Calculations on Ge$_2$SiN$_4$ (space group R3m) (under biaxial strain of +4.5% in the (11$\bar{2}$0) plane) with PBE+D3(BJ) (remark: doubtful) yield a directionally averaged hole effective mass (harmonic mean) of 0.970 m0.
With PBEsol, we obtain for HfSi5N8 (space group I-4) (remark: doubtful) a directionally averaged hole effective mass (harmonic mean) of 1.918 m0.
Calculations on ordered CuIn$_{0.75}$Al$_{0.25}$O$_2$ (space group P2/m) (uniaxial strain ∥ [001]: -1%) with r2SCAN (remark: doubtful) yield a directionally averaged hole effective mass (harmonic mean) of 3.158 m0.
With LDA, we obtain for tetragonal BaTiO$_3$ (space group P4mm) (remark: doubtful) a directionally averaged hole effective mass (harmonic mean) of 1.159 m0.
With PBE, we obtain for BaHgO$_2$ (space group R$\bar{3}$m) (uniaxial strain ∥ [1$\bar{1}$00]: +1.6%) (remark: doubtful) a directionally averaged hole effective mass (harmonic mean) of 1.348 m0.
With PBE+D3(BJ), we obtain for Mo4S4SeTe3 (space group Cm) (remark: doubtful: the gap is so narrow that the bands may be inverted) a directionally averaged hole effective mass (harmonic mean) of 2.538 m0.
Calculations on lanarkite-type Pb$_2$MoO$_5$ (uniaxial strain ∥ [010]: -2%) with r2SCAN yield a directionally averaged hole effective mass (harmonic mean) of 1.813 m0, a strain energy per atom of 1.635 meV/atom and a uniaxial stress (+ tensile, − compressive) of -1.349 GPa.
Calculations on Y2ScInN4 (space group R3m) with PBEsol yield a directionally averaged hole effective mass (harmonic mean) of 0.425 m0, a shear modulus (VRH average) of 107.8 GPa, a VRH Young's modulus of 269.7 GPa, a C11 of 343.8 GPa and a C12 of 108.3 GPa.
With GFN1-xTB (tight binding), we obtain for α-Si3N4 (space group P31c) (+0.8% uniaxial strain along [11-20]) (remark: doubtful) a directionally averaged hole effective mass (harmonic mean) of 2.381 m0.
Calculations on AlNbO$_4$ (space group P$\bar{4}$m2) with mBJ (remark: doubtful) yield a directionally averaged hole effective mass (harmonic mean) of 1.214 m0.
With GFN1-xTB (tight binding), we obtain for ordered Ge$_{0.0625}$Si$_{0.9375}$ (space group Amm2) (under biaxial strain of +1.5% in the (010) plane) a directionally averaged hole effective mass (harmonic mean) of 0.303 m0, a strain energy per atom of 5.054 meV/atom and a half-trace of the in-plane stress tensor (compression negative) of 2.394 GPa.
With LDA, we obtain for Ni2Cl3Br (space group C2/m) a directionally averaged hole effective mass (harmonic mean) of 1.067 m0 and a highest spin moment of any atom of 1.397 μ_B.
With LDA, we obtain for WMoO4 (space group P-6m2) (-3% biaxial strain in the (0001) plane, other dimensions held) a directionally averaged hole effective mass (harmonic mean) of 0.505 m0, a strain energy per atom of 50.19 meV/atom and a half-trace of the in-plane stress tensor (compression negative) of -25.57 GPa.
Calculations on Ga3Al5N8 (space group Cm) with PBEsol yield a directionally averaged hole effective mass (harmonic mean) of 0.648 m0.
With PBEsol, we obtain for CsSrCl$_3$ (space group Cm) (uniaxial strain ∥ [100]: +1.5%) (remark: doubtful) a directionally averaged hole effective mass (harmonic mean) of 2.546 m0.
With PBE, we obtain for KNbO3 (space group Pm-3m) (remark: doubtful) a directionally averaged hole effective mass (harmonic mean) of 1.520 m0.
With r²SCAN+D3(BJ), we obtain for AsI$_3$ (space group R$\bar{3}$) (uniaxial strain ∥ [1$\bar{1}$00]: +2%) (remark: doubtful) a directionally averaged hole effective mass (harmonic mean) of 1.551 m0.
With GFN1-xTB (tight binding), we obtain for NaAg3I4 (space group P-43m) (-1.5% biaxial strain in the (001) plane) a directionally averaged hole effective mass (harmonic mean) of 0.729 m0, a strain energy per atom of 1.234 meV/atom and a half-trace of the in-plane stress tensor (compression negative) of -0.353 GPa.
With PBEsol, we obtain for tetragonal AgInS$_2$ (-3% biaxial (110) strain at constant perpendicular cell length) a directionally averaged hole effective mass (harmonic mean) of 0.167 m0, a strain energy per atom of 19.99 meV/atom and a half-trace of the in-plane stress tensor (compression negative) of -4.748 GPa.
With PBEsol, we obtain for GaAl$_5$P$_6$ (space group Cm) (uniaxial strain ∥ [010]: -2.4%) a directionally averaged hole effective mass (harmonic mean) of 0.317 m0, a strain energy per atom of 4.784 meV/atom and a uniaxial stress (+ tensile, − compressive) of -3.154 GPa.
With PBE+D2, we obtain for a freestanding sheet of SiPH$_6$F a directionally averaged hole effective mass (harmonic mean) of 4.640 m0.
Calculations on Ge$_3$CO$_8$ (space group C2) with r2SCAN (remark: doubtful) yield a directionally averaged hole effective mass (harmonic mean) of 3.034 m0.
Calculations on Na2Ba2H3F3 (space group P-4m2) (at 3 GPa) with PBEsol+D3(BJ) yield a directionally averaged hole effective mass (harmonic mean) of 1.592 m0.
Calculations on Mg$_2$TiO$_4$ (space group P4$_1$22) (under biaxial strain of -4.5% in the (001) plane) with r2SCAN (remark: doubtful) yield a directionally averaged hole effective mass (harmonic mean) of 1.849 m0.
Calculations on PbTa$_2$O$_6$ (space group R3) with PBEsol yield a directionally averaged hole effective mass (harmonic mean) of 2.385 m0.
Calculations on Zn$_3$S$_2$Se (space group I$\bar{4}$m2) with WC yield a directionally averaged hole effective mass (harmonic mean) of 0.318 m0.
With PBEsol, we obtain for Ga$_5$YN$_6$ (space group P3m1) a directionally averaged hole effective mass (harmonic mean) of 0.607 m0.
Calculations on CdLaYO$_4$ (space group I4mm) with r2SCAN yield a directionally averaged hole effective mass (harmonic mean) of 1.200 m0.
With LDA, we obtain for ordered SrHf$_{0.5}$Zr$_{0.5}$O$_3$ (space group I4/m) (remark: doubtful) a directionally averaged hole effective mass (harmonic mean) of 2.391 m0.
Calculations on ordered W$_{0.25}$Mo$_{0.75}$S$_2$ (space group Imm2) with PBE+D3(BJ) yield a directionally averaged hole effective mass (harmonic mean) of 0.692 m0.
With r2SCAN, we obtain for MgSiO$_3$ (space group Cm) (under 5 GPa pressure) (remark: doubtful) a directionally averaged hole effective mass (harmonic mean) of 1.678 m0.
With rVV10, we obtain for SnZn$_3$Se$_3$Te (space group Pm) (remark: doubtful) a directionally averaged hole effective mass (harmonic mean) of 0.766 m0.